Computed values

Zn2Na4CS2 (P4/mmm, No. 123); GGA-PBE; lowest optical phonon at the zone centre (negative if imaginary) 51.51 cm⁻¹